Simulation summary

compound	symmetry	theory	unit cell dimension a [Å]	b-axis lattice constant [Å]	c [Å]	mass density [g/cm^3]	nearest-neighbor distance averaged over all atoms [Å]	lattice angle β of the conventional cell [°]	experimental value
fergusonite TaLuO4	C2/c	DFT (PBEsol)	6.878	10.78	5.010	9.930	1.955	130.9	TaLuO4 (phase not stated): density 9.75 g/cm³